melt-quenched amorphous InGaZnO4 (quench rate 270 K/ps), 96 O atoms, defect-free, quenched sample 1; DFT-r2SCAN (remark: not checked against measurements; a learned potential made the glass); initial-state O 1s core-level shift (CLS) from the mean binding energy of all O sites, averaged over the 4 with 3 In nearest neighbours: -0.52 eV; average initial-state O 1s binding energy shift of the 6 atoms bonded to 3 In and 1 Ga, relative to the average over all O atoms: 0.13 eV; average initial-state O 1s binding energy shift of the 4 atoms bonded to 3 In and 1 Zn, relative to the average over all O atoms: -0.22 eV; average initial-state O 1s binding energy shift of the 8 atoms bonded to 1 In and 2 Ga, relative to the average over all O atoms: 0.13 eV; average initial-state O 1s binding energy shift of the 5 atoms coordinated by 1 In, 2 Ga and 1 Zn relative to the overall O average: 0.27 eV; average initial-state O 1s binding energy shift of the 14 atoms coordinated by 1 In, 1 Ga and 1 Zn relative to the overall O average: -0.25 eV
amorphous In-Ga-Zn oxide (In:Ga:Zn = 2:1:2), 13 O atoms (those within 4 Å of the defect) at an O vacancy holding one H (charge +1; as H on metal; the missing O was bonded to 2 In and 2 Zn; nearest metals Zn at 1.8 Å, Zn at 1.9 Å, In at 2.2 Å, In at 2.6 Å and Ga at 3.4 Å); DFT-r2SCAN (remark: not checked against measurements; a learned potential made the glass; without the cell's charged background, about 0.2 eV higher per unit of positive charge); average O 1s XPS binding-energy shift (initial-state approximation, referenced to the same atoms without the defect): 0.09 eV
amorphous In-Ga-Zn oxide (In:Ga:Zn = 2:3:1), 12 O atoms (those within 4 Å of the defect) at an O vacancy (charge 0; the missing O was bonded to 1 In and 2 Ga; nearest metals Ga at 1.5 Å, Ga at 1.5 Å, In at 2.3 Å, Ga at 2.7 Å and Ga at 3.5 Å); DFT-r2SCAN (remark: not checked against measurements; a learned potential made the glass); average O 1s XPS binding-energy shift (initial-state approximation, referenced to the same atoms without the defect): -0.08 eV
amorphous multicomponent oxide with In, Ga and Zn cations in a mole ratio of 3:2:1, 12 non-hydroxyl O atoms (those within 4 Å of the defect) at interstitial H (charge +1; as a hydroxyl; nearest metals In at 2.4 Å, In at 2.6 Å, Ga at 2.6 Å, Ga at 2.6 Å and Zn at 2.7 Å); DFT-r2SCAN (remark: not checked against measurements; a learned potential made the glass; without the cell's charged background, about 0.2 eV higher per unit of positive charge); average O 1s XPS binding-energy shift (initial-state approximation, referenced to the same atoms without the defect): 0.14 eV